Computed values

rhombohedral BaF6V (No. 148) / DFT-r2SCAN / calculated bandgap energy 0.7 eV
Zr3AgZn2 (P4/mmm), V substituting for Zr (13-fold site), 1 in 12 / PET-OMat-S (machine-learned potential) / ΔE_sub 1.0 eV
MgScGaS4 (Imma), O substituting for S (next to 1 Ga, 1 Mg and 2 Sc), 1 in 16 / vdW-DF2 / calculated largest energy gap near the Fermi level 0.528 eV / calculated ε(lowest unoccupied) − ε(highest occupied) 0.528 eV
monoclinic GaN8ScY6 (No. 10), neutral point defect V_N (site 1 of 4), 32 atoms/cell / DFT-r2SCAN / mean outward relaxation of the nearest neighbours around the defect 0.016 Å / greatest distance moved by any host atom 0.574 Å
tetragonal AsIn4PSb2 (No. 121) / DFT-r2SCAN / lattice constant a 6.276 Å / unit cell dimension c 12.59 Å
tetragonal AlInPt4Sb2Ti4 (No. 82) / DFT-HSE06 / ΔEf -1.0 eV/atom
monoclinic Cr5CsS8 (No. 12), neutral point defect V_Cr (site 3 of 3), 28 atoms/cell / DFT-PBEsol (remark: not the ground state) / total spin moment per cell 24 μ_B / highest spin moment of any atom 2.654 μ_B
rhombohedral Co4Fe (No. 166), (0001) surface, thickness t = 12.0 Å / BEEF-vdW (remark: doubtful: it includes the strain energy of another functional's geometry) / surface energy σ 2.6 J/m2
Ga3P2As (C2/m), neutral P interstitial, 36-atom cell / DFT-r2SCAN / greatest distance moved by any host atom 1.215 Å
Ti3WNi2 (P4/mmm) / DFT-r2SCAN / lattice constant a 3.106 Å / unit cell dimension c 8.872 Å / ρ 8.629 g/cm³ / mean distance to the closest neighbouring atom 2.630 Å / shortest interatomic distance 2.582 Å
trigonal Pd2Si (No. 157), point defect Mn_Pd (11-fold site), 1 out of 18 / DFT-r2SCAN / lattice constant a 6.480 Å / unit cell dimension c 3.500 Å / average bond length at the dopant site (11 nearest neighbors) 2.784 Å / relative change in mean atomic volume 0.373 %
monoclinic CdS3TeZn3 (No. 8), (010) surface, thickness t = 7.9 Å / DFT-HSE06 / surface energy σ 0.2 J/m2
K2NbCl6 (P-3m1), (0001) surface, 11.3 Å film / r2SCAN+SOC / surface energy σ 0.1 J/m2
tetragonal ordered Sr0.5Ca0.5Te2 (No. 125), (100) surface, thickness t = 3.4 Å / DFT (LDA) / ionization potential 4.7 eV
orthorhombic Ag2S4SnTi (No. 31), (110) surface, thickness t = 10.5 Å / DFT-HSE06 / calculated bandgap energy 2.2 eV
orthorhombic B8Co3Fe5 (No. 25) / DFT-HSE06 / density of states within about 0.4 eV of the Fermi energy 0.236 states/eV per atom / spin polarization near EF -25.82 % / highest spin moment of any atom 2.506 μ_B